Q: What does r2SCAN+rVV10//rev-vdW-DF2 give for the reaction Ru(acac)3* + H* → Ru(acac)2* + Hacac* on Ru(10-15) (Hacac: acetylacetone (enol), acac: acetylacetonate) (remark: this method puts whole depositions too far uphill)?
A: The reaction energy (each species adsorbed separately) is -1.00 eV.

Task: estimate the a collision-limit estimate on CCSD(T)//PBE0-D3(BJ) with Lindemann falloff result for the gas-phase reaction Al(iPr-amd)I2 → AlI2 + iPr-amd (iPr-amd: N,N'-diisopropylacetamidinate) (remark: not checked against measurements).
Answer: log10 of an upper bound on the rate constant in s⁻¹ (300 °C, in 100 Pa of N2) -26.3

Q: What does HSE06 (partly with r2SCAN force constants) + T-matrix and Boltzmann transport give for the H_i defect in indium gallium zinc oxide (ZnInGaO4) in R3m (ordered model, charge +1, no free-carrier scattering, 1e20 defects/cm³) (remark: the same calculation in r2SCAN missed its lab check on dopants that give free carriers; the defect's scattering is probably a little low; the real, disordered material conducts heat much less well; rough, as an atom is too loosely held to be harmonic)?
A: The lattice thermal conductivity at 300 K (perpendicular to c) is 21.1 W/(m K) and the lattice thermal conductivity at 300 K (along c) is 15.4 W/(m K).

Q: What does B3LYP-D4/C-PCM give for the second transition state in the aqueous cleavage of the Ta-O bond of TaO(OH)2-OTaO(OH)2 (a cluster model of Ta2O5) by HF2⁻ with NH4⁺ (3 further explicit waters, etchant at 1 mol/L, its parts already together, a path on which the metal first binds the new group; at this point: Ta-F forms)?
A: The Ta-O distance (bond to the leaving group) is 1.866 Å, the magnitude of the imaginary frequency is 87 cm-1, the Ta-F distance (forming bond) is 3.366 Å and the angle between the forming bond and the bond to the leaving group is 67 degrees.

Q: What does DFT-r2SCAN give for the (V_N + Sn_Ga) complex in wurtzite gallium(III) nitride in P63mc (charge +2, atom: Sn with 3 N at 2.10 to 2.11 Å, part of the defect) (remark: the vacancy's electrons may be shared out unevenly)?
A: The Bader charge of Sn (ground state) is 1.22 e.

Task: estimate the HSE06 on r2SCAN geometries result for an In atom (neighbours O at 2.08, 2.09, 2.11, 2.28 and 2.34 Å; nearest metal Zn at 3.04 Å; 4.16 Å from the defect) at an O vacancy (charge +1; the missing O was bonded to 1 In and 3 Zn; nearest metals Zn at 1.5 Å, Zn at 2.1 Å, In at 2.5 Å, Zn at 3.5 Å and Ga at 3.6 Å) in amorphous oxide with a metal composition of In:Ga:Zn = 2:1:2 (remark: a learned potential made the glass; it may ionize in a larger cell; this form is never the stable one in HSE06).
Answer: net s spin on the atom (in its PAW sphere) 0.003 electrons, net p spin on the atom (in its PAW sphere) 0.000 electrons and net d spin on the atom (in its PAW sphere) 0.000 electrons

Q: What does PBE0-D3(BJ)//ωB97X-D3(BJ) give for the gas-phase dissociative ionization e⁻ + MoH2Cl → MoHCl⁺ (rearranged) + H + 2 e⁻ (remark: not checked against measurements)?
A: The thermochemical threshold energy at 0 K is 10.47 eV.

Task: estimate the binary-encounter-Bethe (BEB) theory on Hartree-Fock orbitals with an ωB97M-V threshold result for gaseous C2F3 (name: trifluorovinyl radical).
Answer: peak total electron-impact ionization cross section 5.76 Å²